First-principles data

PBEsol predicts that GePtZr (Pnma) (+1% biaxial strain in the (001) plane, other dimensions held) has a DOS within ~0.4 eV of EF of 0.301 states/eV per atom, a strain-induced change in total energy of 3.988 meV/atom and a mean in-plane normal stress in the tension-positive convention of 3.932 GPa.